Simulation summary

| compound | space group | system | functional | remark | top zone-centre optical mode [cm^-1] | experiment |
|---|---|---|---|---|---|---|
| LiIO3 | P63 | -1% uniaxial strain along [0001] | PBEsol | without LO-TO splitting | 777 | unstrained LiIO3 (P63): highest zone-centre phonon 848 cm⁻¹ (single crystal, E1 polar mode, Raman) |
| tetragonal calcium titanium trioxide | - | -1.5% uniaxial deformation along [110] | r2SCAN | without LO-TO splitting | 850 | - |